## low-density amorphous structure of InGaZnO<sub>4</sub> at 5.53 grams per cubic centimetre, O atom (bonded to 3 In and 1 Zn; 2.97 Å from the defect) at an O vacancy (charge 0; the missing O was bonded to 1 In, 1 Ga and 1 Zn; nearest metals Ga at 1.6 Å, In at 1.8 Å, Zn at 1.9 Å, Zn at 3.1 Å and Zn at 3.1 Å)
HSE06 on r2SCAN geometries results
remark: such values missed their lab check; a learned potential made the glass; includes a lasting rearrangement of the glass
electric quadrupole coupling constant C_Q of the O-17 nucleus: 3.06 MHz